{"compound": "clean Si(111)-2×2 with adatoms", "system": "band of the symmetric Si-H stretch of SiH2 bonded to Cl and Si (one mode per cell) at the reacting site after the step SiH2Cl2(g) → SiH2Cl* + Cl* (at an adatom and the nearest rest atom (bare Si and bare Si)), 1.5 nm² cell", "method": "rev-vdW-DF2", "remark": "not checked against measurements; the product may have lower forms", "infrared intensity (per cell, field normal to the surface) [km/mol]": 6.6}
{"compound": "diamond-cubic Ge", "system": "Ptᵢ center, neutral charge state", "method": "PBEsol (partly with r2SCAN force constants) + T-matrix", "remark": "not checked against measurements; from a small supercell, whose images affect the defect strongly; the host's gap nearly or wholly closes in this functional; rough, as an atom is too loosely held to be harmonic; sensitive to a small gap between the defect's levels", "lowest resonant phonon-scattering frequency (sharp or broad, from the scattering phase shifts) [THz]": 0.87}
{"compound": "amorphous oxide with a metal composition of In:Ga:Zn = 4:2:3", "system": "O atom (neighbours Ga at 1.90 Å (which has 4 O), Zn at 2.06 Å (4 O), In at 2.10 Å (4 O), In at 2.29 Å (5 O); 2.2 Å from the defect) at an O vacancy (charge +2; the missing O was bonded to 2 In, 1 Ga and 1 Zn; nearest metals In at 2.1 Å, Zn at 2.3 Å, Ga at 2.5 Å, In at 2.7 Å and In at 3.4 Å)", "method": "LAK ΔSCF on r2SCAN geometries", "remark": "not checked against measurements; a learned potential made the glass; without the cell's charged background, about 0.2 eV higher per unit of positive charge", "core-level O 1s binding-energy shift (relative to its element's mean in the defect-free film) [eV]": 0.83}
{"compound": "CH₂C(O)CHC(O)O adsorbed on the Rh(100) surface", "method": "RPBE//rev-vdW-DF2", "remark": "the same calculation in rev-vdW-DF2 missed its lab check", "formation energy (against CH4(g), H2O(g) and H2(g)) [eV]": 6.44}